According to r2SCAN meta-GGA, TbSF (P4/nmm) has a vibrational free energy at 50 K of 41 meV atom⁻¹, a vibrational free energy at 100 K of 38 meV atom⁻¹, a vibrational free energy at 200 K of 24 meV atom⁻¹, a vibrational free energy at 298 K of 1 meV atom⁻¹, a vibrational free energy at 600 K of -114 meV atom⁻¹ and a vibrational free energy at 1000 K of -324 meV atom⁻¹.

According to r²SCAN+rVV10, InSb3S6 (P21/m, No. 11) has a calculated bandgap energy of 1.30 eV.

At the r²SCAN+U level, Mn4SiO7 (P63, No. 173) shows an average Mn vibrational frequency ω_av of 223 cm⁻¹, an average Si vibrational frequency ω_av of 577 cm⁻¹ and an average O vibrational frequency ω_av of 447 cm⁻¹.

According to HSE06 with spin–orbit coupling, Cu2InGaTe2Se2 (C2) has an undoped Seebeck coefficient at 600 K in the density-of-states scattering model of -710 μV K⁻¹ and an undoped Seebeck coefficient at 900 K in the density-of-states scattering model of -475 μV K⁻¹.

According to r²SCAN+rVV10, the calcium lanthanum indium telluride Ca2LaInTe4 (P2/m, No. 10) (temperature: 300 K) has an a-axis lattice thermal conductivity of 2.7 W/m-K, a κ_L,b of 2.9 W/m-K and a LTC along the c-axis of 2.7 W/m-K.

At the r2SCAN meta-GGA level, the Pr-Au-Al compound PrAuAl (Pnma, No. 62) shows a room-temperature resistivity of 87.0 uOhm cm.

At the r²SCAN+U and HSE06 level, Bi2NiPtO6 (R3) shows an elastic tensor component C15 of 5.3 GPa.

At the r²SCAN with spin–orbit coupling level, holes in BaSeS2 (P-421m) shows a Seebeck coefficient S at T = 900 K and doping concentration 1e+18 cm⁻³ of 769 μV K⁻¹, a Seebeck coefficient S at T = 900 K and doping concentration 1e+19 cm⁻³ of 572 μV K⁻¹, a Seebeck coefficient S at T = 900 K and doping concentration 1e+20 cm⁻³ of 375 μV K⁻¹ and a Seebeck coefficient S at T = 900 K and doping concentration 1e+21 cm⁻³ of 189 μV K⁻¹.

According to r2SCAN meta-GGA, niobium arsenide (NbAs) (I41md, No. 109) has a one-dimensional rms displacement of Nb atoms at 0 K of 0.032 Å and a one-dimensional rms displacement of As atoms at 0 K of 0.035 Å.

According to r2SCAN meta-GGA, ZnCaSrAsP (Cmc21, No. 36) (remark: signs depend on the cell's orientation) has a piezoelectric polarisation per unit strain, e15 of 0.17 C/m2, a piezoelectric polarisation per unit strain, e24 of 0.38 C/m2, a piezoelectric polarisation per unit strain, e31 of 0.16 C/m2, a piezoelectric polarisation per unit strain, e32 of 0.72 C/m2 and a piezoelectric polarisation per unit strain, e33 of -1.10 C/m2.

According to r²SCAN+rVV10, GeSi2Se6 (C2/c, No. 15) has a one-dimensional rms displacement of Ge atoms at 298 K of 0.107 Å, a one-dimensional rms displacement of Si atoms at 298 K of 0.102 Å and a one-dimensional rms displacement of Se atoms at 298 K of 0.125 Å.

According to r²SCAN+rVV10, LaZnAsSe (R-3m) (remark: without LO-TO splitting) has a highest Γ-point phonon frequency of 202 cm⁻¹.

According to HSE06 hybrid DFT, the silver palladium fluoride Ag3PdF7 (Cm, No. 8) has a high-frequency dielectric constant ε_∞ of 4.14, an optical refractive index of 2.04, a birefringence of 0.394, a sub-gap reflectivity R of 0.116 and an electronic polarizability of 18.8 Å³ per formula unit.

At the r²SCAN with spin–orbit coupling level, chalcopyrite ZnSnN2 (I-42d) (remark: The undoped crystal's own electrons and holes change the coefficient by 10 μV/K or more up to 10¹⁹ per cm³ at 600 K and up to 10²⁰ at 900 K, and the second set's often at heavier doping and lower temperature too. Those values, of which some even have their sign reversed, hang on the gap, and on giving electrons and holes the same relaxation time. r2SCAN usually makes a gap too narrow. HSE06 gives these bands a gap of 1.18 eV) shows an undoped Seebeck coefficient at 300 K in the density-of-states scattering model of -549 μV K⁻¹, an undoped Seebeck coefficient at 600 K in the density-of-states scattering model of -231 μV K⁻¹ and an undoped Seebeck coefficient at 900 K in the density-of-states scattering model of -140 μV K⁻¹.

At the r2SCAN meta-GGA level, the rubidium palladium sulfide Rb2Pd3S4 (Fmmm, No. 69) shows a root-mean-square displacement of sulfur atoms along a at 298 K of 0.143 Å, a u_rms(S) along b at 298 K of 0.128 Å and a r.m.s. amplitude of thermal vibration of S along the c-axis at T = 298 K of 0.152 Å.

According to r²SCAN+rVV10 and r²SCAN, Ag2SiSe3 (Cmc21, No. 36) has a maximum effective transverse piezoelectric stress constant of a clamped thin film of 0.21 C/m2 and a max. energy harvesting FoM of 0.5 GPa.